Computed values

Formula  Space group  System  Theory  Remark  Result
ScZnInO<sub>4</sub>  R3m  under +3% shear between [0001] and [1-100]  DFT-LDA  -  calculated E<sub>g</sub> 1.8 eV
CuAu-I ordered InGaAs2  P-4m2  -  r²SCAN  -  bulk modulus K 64 GPa
OsGe  P2<sub>1</sub>3  biaxially strained by +1.6% in the (111) plane  PET-OMAD-S+D3(BJ) (machine-learned potential)  -  E(ε) − E(0) 8.235 meV atom⁻¹; average in-plane stress (σ<sub>xx</sub> + σ<sub>yy</sub>)/2 (tensile > 0) 5.813 GPa
ordered W<sub>0.75</sub>Mo<sub>0.25</sub>O<sub>2</sub>  -  two-dimensional (2D) nanosheet  GGA-PBEsol  -  nearest-neighbor distance averaged over all atoms 2.032 angstrom; z<sub>max</sub> − z<sub>min</sub> of the atomic positions 2.458 angstrom; cell parameter a 5.623 angstrom; average O-site bond length (3 nearest neighbors) 2.036 angstrom
MgZnSe2  R3m  +1.5% biaxial strain in the (0001) plane  HSE06@PBE  -  calculated E<sub>g</sub> 2.6 eV
Ba2TiTaO6  P4/mmm  +1% biaxial strain in the (100) plane  PET-OMat-S (machine-learned potential)  -  mean atomic volume 14 Å³/atom
MgSiCSe  R3m  -  GGA-PBEsol  without LO-TO splitting  top zone-centre optical mode 989 cm-1
ScCuTe<sub>2</sub>  P3m1  -  SevenNet-l3i5 (machine-learned potential)  -  G<sub>Hill</sub> 17.05 GPa; VRH Young's modulus 46.54 GPa; C<sub>11</sub> 85.34 GPa; C<sub>12</sub> 48.25 GPa; C<sub>13</sub> 42.70 GPa; C<sub>33</sub> 78.98 GPa
Cd<sub>3</sub>MnO<sub>4</sub>  Pm-3m  uniaxially strained by -1.5% along [001]  GGA-PBEsol  -  calculated E<sub>g</sub> 0.0 eV
Si5Ge3  P-43m  -1.2% biaxial strain in the (111) plane  MACE-MPA-0 (machine-learned potential)  -  E(ε) − E(0) 3.431 meV atom⁻¹; average in-plane stress (σ<sub>xx</sub> + σ<sub>yy</sub>)/2 (tensile > 0) -2.185 GPa
W<sub>4</sub>BO  I-4m2  -  r²SCAN+rVV10  -  mean density of states in a window of roughly ±0.2 eV centred on E<sub>F</sub> 0.409 states/eV per atom
CsRbSnBr2Cl4  I-4m2  +3% shear strain between [100] and [001]  GGA-PBE  -  E(ε) − E(0) 0.532 meV atom⁻¹; shearing stress (τ) 0.161 GPa
Ba<sub>3</sub>NBi  P6<sub>3</sub>/mmc  -  HSE  -  calculated direct band gap 1.240 eV
ordered GeS<sub>0.125</sub>Se<sub>0.875</sub>  Pm  +3% (001) biaxial strain, out-of-plane dimension fixed  GGA-PBE  -  electron band mass 0.26 m_0
SnO  -  two-dimensional (2D) nanosheet, under an in-plane biaxial strain of -1%  GGA-PBE  doubtful: the differences between the cells may be largely numerical noise or rounding; without LO-TO splitting  top zone-centre optical mode 552 cm-1
HfSnS<sub>2</sub>Se<sub>2</sub>  -  two-dimensional (2D) nanosheet, uniaxial strain ε<sub>yy</sub> = +2%, y in-plane and ⊥ shortest lattice vector  HSE  doubtful  electron affinity (EA) 6.1 eV